Computed values

B_Si substitutional defect at the coincidence-site interface of tetragonal-phase MoSi₂(110) and Ti-terminated TiN(111), lowest-energy site, one solute atom per 0.71 nm², 4:9 surface unit cell match, twist angle 0.1°, TiN strain 0.9% and 0.6% by DFT (r2SCAN) (remark: an idealized interface, with no sites tried inside the TiN) -> distance from the B solute to the nearest Mo atom 2.29 Å, distance from the B solute to the nearest Si atom 2.32 Å, distance from the B solute to the nearest Ti atom 2.34 Å, Bader charge on the B solute atom -0.83 e, Hirshfeld magnetic moment of the B solute 0.00 μ_B, B solute Voronoi volume 11.4 Å3
SiMe3(NEt2) adsorbed on amorphous Al2O3 with 7.2 OH per nm², coverage 0.90 per nm², intact by r2SCAN+rVV10 (remark: not checked against measurements; one small patch, and a learned potential made the glass; the surface is metastable, as it has a lower form) -> ΔE_ads (negative means binding) -1.10 eV
amorphous In-Ga-Zn-O (In:Ga:Zn = 3:2:1), O atom (bonded to 3 In and 1 Zn; 3.88 Å from the defect) at an O vacancy holding one H (charge -1; as H on metal; the missing O was bonded to 2 In and 2 Ga; nearest metals Ga at 2.0 Å, In at 2.1 Å, In at 2.2 Å, Ga at 2.2 Å and In at 3.5 Å) by LAK on r2SCAN geometries (remark: such values missed their lab check; a learned potential made the glass; metals trap two of the electrons, and in HSE06 such forms are almost never as stable as charge +1) -> ¹⁷O quadrupole coupling constant (C_Q) 3.56 MHz
titanium-doped Hf₀.₅Zr₀.₅O₂, monoclinic P21/c polymorph, 6.25% cation-site doping, lattice-matched to the polar phase's (001) plane under +3% biaxial strain, own minimum-energy orientation, cation disorder from a single Hf₁₅Zr₁₅Ti₂O₆₄ SQS by HSE06 on r2SCAN+rVV10 geometries (remark: not checked against measurements) -> energy difference from the polar Pca2_1 film, E − E_film(Pca2_1) -115.2 meV per formula unit